{"formula": "IGZO", "sg": "P2/m", "case": "gallium-site iron (Fe_Ga), Ga and Zn ordered in rows, charge 0, spin 5/2, about Cs symmetry, nucleus: O with 1 Ga at 1.88 Å, 1 Fe at 1.92 Å and 1 Zn at 1.99 Å, 1.92 Å from the atom with the most spin, mean of 2 alike", "xc": "hybrid DFT (HSE06)", "¹⁷O HFC principal value A_ii (lowest in magnitude) [MHz]": -9.88, "intermediate-magnitude principal value of the ¹⁷O hyperfine tensor [MHz]": -10.7, "¹⁷O principal hyperfine coupling constant (largest in magnitude) [MHz]": -16.7, "core contribution to the ¹⁷O Fermi contact term [MHz]": 3.74}
{"formula": "AlN(0001) with 3/4 ML NH2 and 1/4 ML NH3 on the top-layer Al atoms", "case": "reaction N-H* + Mo(NMe2)4 → N-Mo(NMe2)3* + HNMe2 (Mo(NMe2)4 = tetrakis(dimethylamido)molybdenum), 1.00 nm² cell", "xc": "HSE06-D3(BJ)//r2SCAN+rVV10", "remark": "r2SCAN+rVV10 missed its lab check on barriers; a lower path may exist; crowded by its periodic images; its electronic state is in doubt; the polar slab has an unscreened field", "E_a from the adsorbed state [eV]": 1.64, "E_TS relative to the separated reactants [eV]": 0.94}